{"compound": "GaCoF₆", "space_group": "R3̄", "system": "external pressure of 5 GPa", "method": "GGA-PBEsol", "density of states within about 0.2 eV of the Fermi energy [states/eV per atom]": 0.735, "electron spin polarization in an energy window around EF [%]": -100, "highest spin magnetic moment among all atomic sites [μB]": 3.110}
{"compound": "Mg3NbIr4", "space_group": "I4/mmm", "method": "HSE", "remark": "doubtful: it includes the strain energy of another functional's geometry", "formation energy [eV per atom]": -0.61}
{"compound": "TiB₁₂", "space_group": "Fm3̄m", "method": "r²SCAN", "formation energy [eV per atom]": -0.10}
{"compound": "cadmium diphosphide", "space_group": "Pna2₁", "system": "biaxial ε∥ = -1%, (100) plane", "method": "MVS", "electron effective mass m* [m₀]": 0.50}
{"compound": "TaCoNi2Al4", "space_group": "P4/mmm", "method": "PET-OMat-S (machine-learned potential)", "softest optical mode frequency at q = 0 (negative if unstable) [cm⁻¹]": 82.08}
{"compound": "D019 Fe3Ga", "space_group": "P63/mmc", "system": "spins up-up-down", "method": "WC", "density of states within about 0.2 eV of the Fermi energy [states/eV per atom]": 1.341, "electron spin polarization in an energy window around EF [%]": 7.90, "highest spin magnetic moment among all atomic sites [μB]": 2.121, "energy difference E − E(ferromagnetic start) [meV per Fe atom]": 214.0, "measured": "Fe3Ga (Fm-3m): ordered moment = 1.5 μB (for Fe, 298 K, site A)"}
{"compound": "ordered Si₀.₅Ge₀.₁₂₅Sn₀.₃₇₅", "space_group": "P3m1", "system": "biaxial ε∥ = -1.6%, (0001) plane", "method": "GGA-PBEsol", "cell volume per atom [Å³/atom]": 24.8}
{"compound": "ordered GaSe₀.₇₅S₀.₂₅", "space_group": "Cm", "system": "strained +0.75% in shear between [010] and [100]", "method": "HSE06@PBE", "calculated electronic band gap [eV]": 1.89}